Relaxed structures from a DFT study of a Si vacancy near the interface of SiO2 on relaxed Si0.5Ge0.5(001)

They can include metastable forms and reference structures, such as a clean host or a free molecule. Learned potentials proposed many of the starting structures, and made any amorphous part.

A periodic cell (Ge47H4O72Si88, charge -3, net moment 1 μB), relaxed in HSE06:
211
Lattice="11.1006 0 0 0 11.1006 0 0.0499 0.6202 30.3851" pbc="T T T"
O 10.403 5.547 0.116
O 10.962 0.368 0.335
O 5.377 9.177 0.411
Ge 1.685 7.328 0.545
O 3.534 10.959 0.464
Ge 6.646 1.165 0.56
Si 0.968 1.474 0.827
Si 4.71 4.8 0.754
Si 6.624 6.313 0.789
Si 9.522 4.453 0.943
Si 9.944 10.285 0.853
Si 5.861 8.317 1.741
Si 2.713 0.325 1.856
Si 2.865 5.746 1.927
Ge 5.626 2.935 1.958
Ge 0.107 8.578 1.986
Si 8.244 0.169 2.08
Ge 10.993 3.053 2.135
Si 8.204 5.654 2.361
Ge 4.126 1.592 3.331
Ge 4.251 7.204 3.26
Si 6.995 9.741 3.327
Si 1.546 9.91 3.348
Si 1.467 4.399 3.358
Ge 9.734 7.178 3.41
Ge 9.613 1.578 3.492
Si 6.944 4.168 3.587
Ge 0.037 0.13 4.749
Si 2.876 8.538 4.742
Ge 5.534 11.166 4.673
Si 2.776 2.988 4.752
Ge 5.52 5.686 4.772
Ge 0.066 5.752 4.788
Si 8.393 8.551 4.819
Si 8.338 2.925 4.961
Ge 7.005 7.087 6.141
Ge 1.492 1.51 6.159
Ge 6.934 1.457 6.182
Si 4.111 4.342 6.168
Si 9.745 4.356 6.192
Ge 1.419 7.234 6.188
Si 9.799 9.833 6.216
Si 4.118 9.943 6.162
Ge 0.052 2.939 7.527
Ge 5.517 2.928 7.541
Si 2.748 5.723 7.515
Ge 5.561 8.547 7.489
Si 8.376 11.194 7.528
Si 8.379 5.718 7.562
Si 2.565 10.991 7.638
Ge 0.372 8.902 7.788
Ge 4.03 1.453 8.818
Ge 9.801 7.229 8.789
Ge 9.795 1.451 8.93
Si 1.427 4.335 8.914
Si 6.998 4.311 8.871
Ge 4.082 7.182 8.891
Si 6.991 9.867 8.908
Ge 0.268 10.955 10.127
Ge 5.539 5.701 10.241
Ge 11.081 5.714 10.246
Si 2.657 8.66 10.218
Si 2.782 2.935 10.26
Si 8.389 2.932 10.253
Si 8.361 8.509 10.253
Ge 5.542 11.247 10.252
Ge 1.395 1.521 11.63
Si 4.128 4.324 11.625
Si 9.706 4.315 11.65
Ge 1.452 7.097 11.621
Ge 6.967 7.112 11.635
Si 4.139 9.859 11.627
Si 9.713 9.912 11.586
Ge 6.997 1.563 11.651
Ge 5.594 3.043 13.019
Si 2.759 5.635 13.047
Si 8.312 5.667 13
Ge 11.054 8.482 12.95
Si 8.366 11.224 13.018
Si 2.84 11.265 13
Ge 0.043 2.995 13.065
Ge 5.537 8.511 13.05
Si 1.387 9.875 14.235
Ge 4.251 1.578 14.399
Ge 9.699 1.576 14.423
Ge 9.704 7.01 14.385
Ge 4.064 7.087 14.429
Si 7.028 9.843 14.394
Si 1.447 4.311 14.536
Si 6.934 4.44 14.475
Si 2.61 8.515 15.703
Ge 0.08 11.219 15.733
Si 8.313 3.021 15.768
Si 8.384 8.466 15.754
Ge 5.711 11.238 15.792
Si 2.813 2.863 15.872
Ge 0.051 5.748 15.932
Ge 5.512 5.838 15.928
Ge 3.736 10.252 16.839
Si 2.004 0.846 16.947
Si 10.195 9.416 16.927
Si 7.128 1.561 17.133
Si 0.821 7.757 17.075
Si 4.213 4.256 17.206
Si 6.954 7.313 17.241
Ge 9.815 4.155 17.279
H 10.788 3.09 17.811
O 8.336 0.951 18.112
O 7.638 6.215 18.231
O 6.374 8.446 18.315
H 3.911 9.873 18.309
Si 5.482 2.637 18.367
O 3.291 5.053 18.373
O 9.803 9.866 18.483
O 1.818 0.758 18.626
O 1.034 7.647 18.742
O 4.325 1.553 18.809
Si 8.8 5.438 19.026
Si 8.909 11.004 19.185
Si 2.891 1.545 19.536
O 0.883 5.176 19.534
Si 2.369 4.575 19.605
O 9.826 6.565 19.619
O 2.237 2.998 19.673
O 6.119 3.12 19.791
Si 0.323 6.668 19.804
Si 6.557 9.085 19.779
O 7.607 10.303 19.859
O 9.838 0.659 20.31
O 8.095 4.748 20.334
O 5.12 9.621 20.341
Si 6.66 4.201 20.828
O 5.555 5.378 20.937
O 7.057 7.965 20.864
O 3.167 1.009 21.029
O 2.967 5.019 21.036
O 3.899 7.428 21.113
O 0.655 7.111 21.327
Si 4.18 5.905 21.571
Si 4.33 8.914 21.566
Si 10.421 11.403 21.777
O 3.034 9.734 22.047
O 9.941 9.889 22.03
O 0.921 11.414 22.038
O 6.824 3.459 22.249
Si 2.52 11.265 22.223
Si 6.834 7.962 22.463
O 5.426 8.726 22.768
O 9.77 1.28 22.879
Si 0.515 6.873 22.908
O 6.834 6.459 23.036
O 4.17 5.794 23.186
O 8.005 8.694 23.25
O 10.982 5.438 23.286
Si 9.54 9.098 23.361
O 10.593 7.922 23.559
O 3.054 0.661 23.67
O 1.931 7.037 23.656
Si 6.509 3.047 23.768
O 5.123 2.247 23.905
Si 9.236 1.963 24.234
O 9.754 3.463 24.245
O 7.627 1.994 24.259
Si 3.186 6.32 24.359
Si 10.074 4.989 24.546
Si 7.122 5.915 24.533
Si 4.016 1.416 24.736
O 6.519 4.412 24.655
O 8.72 5.851 24.699
O 9.576 9.992 24.665
O 2.75 5.058 25.246
O 3.926 7.401 25.296
O 3.119 2.494 25.519
O 9.746 1.243 25.586
O 6.492 6.967 25.593
O 4.689 11.529 25.84
O 10.871 5.131 25.928
Si 10.127 10.808 25.902
O 0.632 10.647 26.016
Si 3.163 3.904 26.289
Si 5.163 7.574 26.328
O 5.235 9.136 26.751
O 4.597 4.19 26.96
Si 4.49 10.536 27.13
O 9.459 10.231 27.25
O 2.893 10.307 27.275
Si 1.424 10.921 27.41
O 2.138 3.86 27.502
Si 10.605 5.054 27.519
O 1.355 1.399 27.66
O 4.944 6.692 27.656
O 9.1 5.55 27.844
O 10.801 3.521 28.047
Si 5.157 5.152 28.138
O 0.576 6.049 28.212
Si 1.167 2.862 28.298
O 6.708 4.727 28.255
Si 10.161 9.695 28.616
O 0.618 10.177 28.587
O 4.997 11.135 28.551
O 10.229 8.102 28.739
Si 7.973 5.399 29.001
Si 0.176 7.05 29.439
O 4.419 4.992 29.554
H 7.389 2.281 29.676
O 7.434 6.789 29.662
O 1.572 2.819 29.839
O 9.342 10.322 29.838
O 8.578 4.432 30.159
Si 5.051 11.26 30.216
H 2.749 8.93 30.339

A periodic cell (Ge47H4O72Si88, charge -2), relaxed in HSE06:
211
Lattice="11.1006 0 0 0 11.1006 0 0.0499 0.6202 30.3851" pbc="T T T"
O 10.397 5.557 0.125
O 10.96 0.372 0.345
O 5.366 9.18 0.407
Ge 1.673 7.33 0.533
O 3.535 10.968 0.471
Ge 6.644 1.166 0.552
Si 4.698 4.804 0.747
Si 0.966 1.481 0.824
Si 6.614 6.314 0.783
Si 9.939 10.287 0.846
Si 9.514 4.457 0.938
Si 5.847 8.321 1.733
Si 2.711 0.335 1.856
Ge 5.624 2.94 1.944
Si 2.853 5.752 1.921
Ge 0.1 8.578 1.98
Si 8.24 0.172 2.073
Ge 10.987 3.06 2.132
Si 8.192 5.654 2.355
Ge 4.126 1.611 3.326
Ge 4.231 7.211 3.257
Si 6.981 9.749 3.314
Si 1.536 9.916 3.339
Si 1.459 4.407 3.356
Ge 9.719 7.178 3.397
Ge 9.607 1.583 3.482
Si 6.931 4.172 3.581
Ge 0.032 0.137 4.739
Si 2.777 3.004 4.748
Si 2.865 8.555 4.741
Ge 5.536 11.184 4.661
Ge 5.505 5.694 4.76
Ge 0.048 5.757 4.781
Si 8.363 8.541 4.798
Si 8.333 2.928 4.95
Ge 1.5 1.513 6.141
Ge 6.981 7.086 6.141
Si 4.123 9.961 6.145
Ge 6.936 1.47 6.181
Si 9.737 4.349 6.187
Si 4.102 4.368 6.172
Ge 1.401 7.242 6.177
Si 9.765 9.832 6.171
Ge 0.071 2.939 7.516
Ge 5.52 2.948 7.531
Si 2.725 5.749 7.525
Si 8.361 5.707 7.549
Ge 5.546 8.566 7.489
Si 8.372 11.18 7.521
Si 2.6 11.023 7.627
Ge 0.271 8.866 7.746
Ge 4.053 1.475 8.811
Ge 9.771 7.2 8.791
Ge 9.869 1.383 8.893
Si 1.425 4.338 8.919
Si 6.993 4.31 8.867
Ge 3.993 7.279 8.889
Si 6.986 9.868 8.912
Ge 5.498 5.74 10.239
Ge 11.077 5.713 10.247
Si 8.344 8.489 10.25
Ge 0.349 10.84 10.219
Si 2.795 2.941 10.251
Si 8.424 2.896 10.252
Si 2.544 8.803 10.3
Ge 5.549 11.26 10.252
Ge 1.453 1.505 11.639
Si 4.13 4.329 11.627
Si 9.713 4.302 11.646
Ge 1.425 7.105 11.639
Ge 6.959 7.102 11.641
Si 9.716 9.837 11.612
Ge 7.01 1.559 11.652
Si 4.15 9.9 11.657
Ge 5.607 3.047 13.017
Si 2.766 5.643 13.045
Si 8.31 5.649 12.998
Ge 11.04 8.444 13.012
Si 8.386 11.224 13.011
Ge 0.041 2.968 13.054
Ge 5.532 8.499 13.053
Si 2.869 11.281 13.053
Si 1.392 9.871 14.247
Ge 4.276 1.598 14.427
Ge 9.707 1.564 14.434
Ge 9.682 6.974 14.419
Ge 4.064 7.084 14.442
Si 7.034 9.838 14.381
Si 1.45 4.302 14.524
Si 6.938 4.435 14.483
Si 2.614 8.512 15.714
Ge 0.086 11.209 15.745
Si 8.321 3.016 15.774
Si 8.373 8.457 15.759
Ge 5.728 11.237 15.794
Si 2.822 2.873 15.879
Ge 0.049 5.72 15.943
Ge 5.514 5.832 15.934
Ge 3.747 10.253 16.838
Si 2.012 0.847 16.948
Si 10.191 9.404 16.929
Si 7.136 1.558 17.141
Si 0.821 7.744 17.076
Si 4.214 4.259 17.222
Ge 9.82 4.136 17.3
Si 6.949 7.309 17.252
H 10.789 3.063 17.82
O 8.348 0.945 18.104
O 7.645 6.2 18.215
O 6.368 8.435 18.321
H 3.933 9.879 18.306
Si 5.485 2.633 18.376
O 3.292 5.067 18.373
O 9.796 9.853 18.479
O 1.825 0.758 18.619
O 1.031 7.64 18.737
O 4.329 1.543 18.803
Si 8.798 5.433 19.035
Si 8.909 10.996 19.187
Si 2.895 1.544 19.538
O 0.882 5.173 19.528
Si 2.371 4.58 19.607
O 9.826 6.563 19.611
O 2.25 3.002 19.651
O 6.125 3.116 19.793
Si 0.322 6.664 19.808
Si 6.551 9.082 19.787
O 7.598 10.303 19.847
O 9.84 0.652 20.304
O 8.09 4.748 20.338
O 5.112 9.618 20.339
Si 6.656 4.199 20.838
O 5.548 5.373 20.935
O 7.058 7.967 20.869
O 3.162 1.01 21.028
O 2.963 5.02 21.038
O 3.898 7.426 21.117
O 0.653 7.111 21.327
Si 4.177 5.904 21.578
Si 4.325 8.914 21.571
Si 10.416 11.4 21.778
O 3.03 9.736 22.045
O 9.932 9.886 22.025
O 0.916 11.414 22.034
Si 2.514 11.266 22.225
O 6.82 3.456 22.255
Si 6.832 7.963 22.47
O 5.424 8.731 22.769
O 9.758 1.278 22.872
Si 0.516 6.878 22.912
O 6.826 6.459 23.038
O 4.167 5.79 23.191
O 10.987 5.442 23.29
O 8.004 8.692 23.257
Si 9.538 9.1 23.362
O 10.594 7.927 23.559
O 3.047 0.666 23.668
O 1.935 7.046 23.65
Si 6.506 3.046 23.777
O 5.117 2.251 23.911
Si 9.23 1.965 24.228
O 9.741 3.468 24.224
O 7.622 1.99 24.264
Si 3.184 6.324 24.362
Si 10.069 4.989 24.541
Si 7.122 5.916 24.536
Si 4.007 1.421 24.737
O 6.521 4.413 24.661
O 8.72 5.858 24.696
O 9.579 10.002 24.661
O 2.736 5.067 25.25
O 3.926 7.403 25.298
O 3.107 2.499 25.518
O 9.753 1.253 25.58
O 6.492 6.968 25.598
O 4.674 11.532 25.843
O 10.861 5.114 25.929
Si 10.128 10.818 25.899
O 0.632 10.651 26.02
Si 3.151 3.908 26.286
Si 5.164 7.579 26.328
O 5.235 9.139 26.755
O 4.584 4.195 26.96
Si 4.483 10.537 27.128
O 9.455 10.242 27.247
O 2.89 10.3 27.289
Si 1.421 10.919 27.416
O 2.128 3.863 27.502
Si 10.594 5.045 27.517
O 1.355 1.396 27.676
O 4.944 6.698 27.66
O 9.09 5.546 27.845
O 10.792 3.518 28.057
Si 5.145 5.156 28.135
O 0.561 6.046 28.213
Si 1.162 2.862 28.299
O 6.693 4.722 28.267
O 4.991 11.142 28.55
Si 10.152 9.7 28.609
O 0.611 10.174 28.592
O 10.213 8.105 28.74
Si 7.962 5.397 28.998
Si 0.16 7.051 29.431
O 4.402 5.001 29.553
H 7.393 2.287 29.675
O 7.427 6.79 29.663
O 1.568 2.828 29.844
O 9.336 10.326 29.836
O 8.57 4.434 30.16
Si 5.046 11.264 30.208
H 2.742 8.936 30.347

A periodic cell (Ge47H4O72Si88, charge -4), relaxed in HSE06:
211
Lattice="11.1006 0 0 0 11.1006 0 0.0499 0.6202 30.3851" pbc="T T T"
O 10.403 5.542 0.109
O 10.951 0.376 0.333
O 5.377 9.182 0.418
O 3.524 10.959 0.459
Ge 6.639 1.171 0.57
Ge 1.687 7.335 0.56
Si 0.962 1.476 0.834
Si 4.713 4.807 0.762
Si 6.626 6.321 0.796
Si 9.939 10.291 0.864
Si 9.522 4.457 0.954
Si 5.869 8.322 1.751
Si 2.706 0.323 1.861
Si 2.87 5.751 1.937
Ge 5.621 2.94 1.973
Ge 0.104 8.585 1.999
Si 8.238 0.175 2.091
Ge 10.994 3.059 2.146
Si 8.207 5.665 2.37
Ge 4.116 1.588 3.337
Ge 4.264 7.205 3.265
Si 6.998 9.743 3.346
Si 1.466 4.412 3.373
Ge 9.737 7.188 3.432
Si 1.549 9.911 3.363
Ge 9.615 1.578 3.501
Si 6.95 4.173 3.594
Ge 5.522 11.163 4.687
Ge 0.03 0.125 4.766
Si 2.769 2.989 4.758
Ge 5.529 5.686 4.786
Ge 0.08 5.774 4.817
Si 2.877 8.526 4.751
Si 8.413 8.574 4.85
Si 8.339 2.929 4.971
Ge 7.017 7.096 6.148
Ge 1.48 1.515 6.169
Ge 6.925 1.457 6.182
Si 4.109 4.336 6.171
Si 9.745 4.37 6.199
Ge 1.428 7.263 6.236
Si 4.111 9.925 6.178
Si 9.831 9.832 6.276
Ge 0.033 2.945 7.536
Ge 5.51 2.922 7.545
Si 2.765 5.719 7.519
Ge 5.558 8.526 7.503
Si 8.366 11.207 7.528
Si 8.389 5.734 7.576
Si 2.546 10.983 7.646
Ge 0.495 9.006 7.912
Ge 4.019 1.44 8.828
Ge 9.833 7.259 8.784
Ge 9.727 1.503 8.945
Si 1.424 4.338 8.91
Si 6.991 4.32 8.876
Ge 4.114 7.138 8.925
Si 6.986 9.867 8.902
Ge 0.186 11.014 10.038
Si 2.628 8.661 10.067
Ge 5.553 5.679 10.241
Ge 11.085 5.72 10.249
Si 8.359 8.509 10.248
Si 2.771 2.932 10.259
Si 8.354 2.961 10.25
Ge 5.525 11.223 10.258
Ge 1.368 1.501 11.595
Ge 6.984 1.557 11.642
Si 4.127 4.317 11.623
Si 9.703 4.316 11.644
Ge 1.495 7.115 11.575
Ge 6.966 7.11 11.632
Si 4.098 9.795 11.572
Si 9.708 9.936 11.558
Ge 11.068 8.488 12.897
Ge 0.043 2.985 13.049
Ge 5.584 3.03 13.016
Si 2.748 5.633 13.033
Si 8.314 5.669 12.996
Ge 5.524 8.515 13.032
Si 2.825 11.233 12.951
Si 8.358 11.215 13.009
Si 1.379 9.868 14.217
Ge 4.229 1.554 14.371
Ge 9.694 1.571 14.407
Ge 9.716 7.025 14.357
Ge 4.061 7.081 14.413
Si 7.019 9.834 14.383
Si 1.444 4.303 14.52
Si 6.929 4.434 14.463
Si 2.603 8.506 15.686
Si 8.385 8.464 15.742
Ge 0.074 11.213 15.72
Si 8.307 3.013 15.755
Ge 5.699 11.229 15.778
Si 2.802 2.848 15.856
Ge 0.053 5.751 15.911
Ge 5.506 5.835 15.916
Ge 3.726 10.242 16.829
Si 1.996 0.836 16.94
Si 10.193 9.411 16.918
Si 7.121 1.554 17.12
Si 0.817 7.753 17.064
Si 4.207 4.244 17.185
Si 6.953 7.309 17.226
Ge 9.81 4.158 17.255
H 10.781 3.099 17.804
O 8.324 0.95 18.117
O 7.633 6.223 18.236
Si 5.476 2.632 18.349
O 6.372 8.444 18.307
H 3.896 9.858 18.301
O 3.288 5.034 18.367
O 9.804 9.866 18.481
O 1.812 0.75 18.626
O 1.032 7.639 18.739
O 4.322 1.547 18.806
Si 8.798 5.432 19.011
Si 8.906 11 19.178
Si 2.889 1.536 19.529
O 0.882 5.164 19.534
Si 2.367 4.563 19.598
O 9.824 6.553 19.624
O 2.233 2.987 19.688
O 6.102 3.12 19.782
Si 0.321 6.657 19.794
Si 6.556 9.08 19.769
O 7.61 10.293 19.864
O 9.832 0.655 20.313
O 8.092 4.739 20.323
O 5.121 9.62 20.34
Si 6.656 4.197 20.813
O 5.556 5.379 20.939
O 7.05 7.959 20.858
O 3.173 0.998 21.025
O 2.966 5.016 21.029
O 3.895 7.426 21.109
O 0.656 7.099 21.323
Si 4.177 5.903 21.563
Si 4.328 8.912 21.56
Si 10.421 11.401 21.774
O 3.033 9.73 22.049
O 9.953 9.885 22.036
O 0.922 11.419 22.037
O 6.822 3.454 22.239
Si 2.521 11.263 22.218
Si 6.832 7.96 22.455
O 5.423 8.722 22.765
O 9.769 1.273 22.882
Si 0.511 6.86 22.901
O 6.837 6.46 23.034
O 4.165 5.794 23.18
O 8.001 8.7 23.239
O 10.98 5.424 23.284
Si 9.539 9.089 23.358
O 10.58 7.901 23.551
O 3.051 0.66 23.668
O 1.922 7.03 23.658
Si 6.506 3.046 23.757
O 5.127 2.234 23.896
Si 9.238 1.956 24.238
O 7.631 2.004 24.256
O 9.777 3.449 24.267
Si 3.184 6.318 24.356
Si 7.118 5.91 24.529
O 6.505 4.411 24.645
Si 10.078 4.983 24.551
Si 4.018 1.412 24.733
O 8.714 5.831 24.695
O 9.576 9.968 24.674
O 2.756 5.057 25.248
O 3.925 7.401 25.29
O 3.128 2.497 25.514
O 9.733 1.223 25.587
O 6.49 6.965 25.589
O 4.688 11.526 25.84
O 10.874 5.149 25.93
Si 10.123 10.792 25.908
O 0.629 10.64 26.017
Si 3.171 3.903 26.292
Si 5.161 7.572 26.325
O 5.232 9.134 26.747
O 4.604 4.188 26.962
Si 4.489 10.535 27.135
O 9.458 10.222 27.257
O 2.891 10.307 27.272
Si 1.422 10.923 27.411
O 2.145 3.856 27.503
Si 10.61 5.063 27.523
O 1.351 1.403 27.647
O 4.941 6.689 27.65
O 9.104 5.554 27.846
O 10.805 3.526 28.036
Si 5.164 5.151 28.142
O 6.717 4.733 28.248
O 0.584 6.053 28.215
Si 1.167 2.862 28.298
Si 10.162 9.695 28.628
O 0.617 10.186 28.59
O 4.995 11.132 28.552
O 10.239 8.102 28.74
Si 7.978 5.404 29.008
Si 0.186 7.052 29.449
O 4.428 4.99 29.556
H 7.377 2.28 29.679
O 7.435 6.793 29.662
O 1.567 2.814 29.838
O 9.341 10.322 29.844
O 8.579 4.435 30.163
Si 5.047 11.264 30.225
H 2.745 8.932 30.335

A periodic cell (Ge47H4O72Si88, charge -3, net moment 1 μB), relaxed in HSE06:
211
Lattice="11.1006 0 0 0 11.1006 0 0.0499 0.6202 30.3851" pbc="T T T"
O 10.405 5.541 0.139
O 10.949 0.375 0.346
O 5.357 9.191 0.434
O 3.516 10.978 0.463
Ge 6.627 1.177 0.572
Ge 1.676 7.337 0.553
Si 0.942 1.491 0.846
Si 4.694 4.8 0.762
Si 6.602 6.316 0.801
Si 9.925 10.297 0.861
Si 9.505 4.455 0.959
Si 5.832 8.319 1.76
Si 2.704 0.351 1.859
Si 2.848 5.749 1.929
Ge 5.608 2.94 1.977
Ge 0.095 8.589 1.989
Si 8.22 0.175 2.092
Ge 10.944 3.043 2.174
Si 8.18 5.652 2.374
Si 1.45 4.393 3.35
Ge 4.232 7.196 3.275
Si 6.965 9.755 3.343
Si 1.529 9.934 3.343
Ge 4.11 1.599 3.358
Ge 9.718 7.186 3.401
Ge 9.545 1.581 3.544
Si 6.92 4.173 3.61
Si 2.873 8.577 4.736
Ge 5.531 11.188 4.715
Ge 0.041 0.165 4.752
Si 2.768 3.026 4.764
Ge 0.025 5.728 4.764
Ge 5.484 5.668 4.8
Si 8.36 8.54 4.812
Si 8.243 2.906 5.037
Ge 6.989 7.076 6.144
Ge 1.453 7.177 6.109
Ge 1.488 1.543 6.16
Si 4.131 4.301 6.229
Si 9.71 4.352 6.191
Si 4.127 9.928 6.186
Si 9.719 9.914 6.168
Ge 6.786 1.508 6.336
Ge 0.06 2.981 7.511
Si 2.77 5.731 7.494
Ge 0.066 8.58 7.55
Ge 5.599 8.56 7.501
Si 8.317 5.665 7.563
Si 8.316 11.221 7.56
Ge 3.1 0.427 7.74
Ge 5.133 2.736 7.89
Si 6.914 4.239 8.842
Ge 9.723 1.559 8.894
Si 1.495 4.324 8.892
Ge 4.17 7.125 8.874
Ge 9.716 7.106 8.883
Si 1.547 9.957 8.854
Si 6.953 9.914 8.969
Ge 5.385 0.355 10.055
Si 3.036 2.949 10.069
Ge 5.606 5.696 10.242
Si 8.342 2.964 10.259
Ge 0.041 5.663 10.267
Si 8.353 8.534 10.264
Si 2.841 8.556 10.273
Ge 0.097 11.257 10.266
Ge 6.985 1.502 11.606
Ge 1.605 1.627 11.559
Si 4.18 4.335 11.608
Si 9.728 4.291 11.644
Ge 1.485 7.079 11.628
Si 4.282 9.923 11.583
Si 9.731 9.894 11.61
Ge 7.004 7.112 11.654
Ge 0.119 2.989 13.025
Ge 5.655 3.042 12.987
Si 2.821 5.641 13.043
Si 8.36 5.664 13.001
Ge 5.573 8.525 13.047
Ge 11.116 8.491 12.953
Si 8.4 11.25 13.015
Si 2.91 11.254 12.961
Si 1.447 9.896 14.224
Ge 4.298 1.593 14.37
Ge 9.768 1.574 14.404
Ge 9.745 7.019 14.377
Ge 4.115 7.097 14.433
Si 7.074 9.849 14.382
Si 1.494 4.318 14.518
Si 6.975 4.434 14.466
Si 8.37 3.024 15.749
Si 2.659 8.527 15.696
Ge 0.134 11.223 15.729
Si 8.422 8.472 15.751
Ge 5.756 11.255 15.77
Si 2.861 2.867 15.855
Ge 0.095 5.752 15.92
Ge 5.558 5.835 15.921
Ge 3.79 10.264 16.828
Si 2.056 0.851 16.939
Si 10.236 9.422 16.92
Si 7.173 1.573 17.118
Si 0.865 7.764 17.064
Si 4.255 4.258 17.198
Si 6.991 7.311 17.237
Ge 9.855 4.161 17.271
H 10.836 3.103 17.802
O 8.371 0.953 18.103
O 7.67 6.215 18.23
O 6.408 8.444 18.31
H 3.967 9.883 18.296
Si 5.523 2.642 18.361
O 3.326 5.061 18.355
O 9.844 9.876 18.476
O 1.866 0.761 18.617
O 1.07 7.649 18.733
O 4.373 1.552 18.81
Si 8.833 5.438 19.024
Si 8.941 11.007 19.178
Si 2.934 1.551 19.53
O 0.918 5.177 19.518
Si 2.406 4.582 19.588
O 9.861 6.567 19.61
O 2.281 3.005 19.653
O 6.159 3.128 19.784
Si 0.357 6.668 19.794
Si 6.585 9.087 19.773
O 7.639 10.302 19.848
O 9.861 0.666 20.31
O 8.129 4.755 20.339
O 5.147 9.625 20.331
Si 6.69 4.209 20.828
O 5.584 5.385 20.935
O 7.08 7.972 20.866
O 3.197 1.023 21.029
O 2.998 5.028 21.02
O 3.929 7.435 21.122
O 0.684 7.104 21.321
Si 4.207 5.91 21.569
Si 4.355 8.927 21.561
Si 10.443 11.413 21.778
O 3.056 9.746 22.034
O 9.972 9.896 22.03
O 0.944 11.434 22.033
Si 2.543 11.277 22.218
O 6.837 3.467 22.252
Si 6.854 7.978 22.465
O 5.451 8.752 22.766
O 9.784 1.282 22.883
Si 0.536 6.87 22.902
O 6.838 6.478 23.043
O 4.185 5.784 23.184
O 8.031 8.705 23.248
O 10.999 5.438 23.286
Si 9.567 9.102 23.358
O 10.614 7.92 23.55
O 3.072 0.665 23.669
O 1.95 7.034 23.651
Si 6.519 3.057 23.771
O 5.136 2.253 23.919
Si 9.251 1.968 24.238
O 7.643 2.011 24.26
O 9.786 3.462 24.258
Si 3.202 6.314 24.357
Si 10.088 4.995 24.546
Si 7.131 5.925 24.536
Si 4.025 1.42 24.743
O 6.523 4.424 24.657
O 8.729 5.85 24.687
O 9.609 9.989 24.667
O 2.757 5.058 25.249
O 3.943 7.397 25.29
O 3.12 2.494 25.525
O 9.745 1.24 25.592
O 6.508 6.975 25.605
O 10.873 5.157 25.934
Si 10.137 10.81 25.91
O 4.689 11.531 25.851
O 0.642 10.666 26.035
Si 3.162 3.903 26.296
Si 5.172 7.576 26.332
O 5.233 9.137 26.758
O 4.595 4.187 26.969
Si 4.49 10.539 27.142
O 9.463 10.225 27.253
O 2.895 10.312 27.297
Si 1.426 10.928 27.435
O 2.136 3.861 27.509
Si 10.598 5.067 27.523
O 1.358 1.404 27.703
O 4.944 6.692 27.657
O 9.093 5.563 27.852
O 10.792 3.53 28.037
Si 5.154 5.153 28.144
O 0.567 6.056 28.228
Si 1.157 2.876 28.313
O 6.705 4.729 28.262
Si 10.154 9.698 28.628
O 0.613 10.173 28.601
O 5 11.136 28.562
O 10.213 8.105 28.767
Si 7.965 5.407 29.01
Si 0.165 7.051 29.458
O 4.413 4.994 29.558
H 7.377 2.289 29.69
O 7.421 6.793 29.676
O 9.331 10.337 29.841
O 1.532 2.86 29.864
O 8.571 4.438 30.164
Si 5.039 11.272 30.227
H 2.736 8.941 30.346
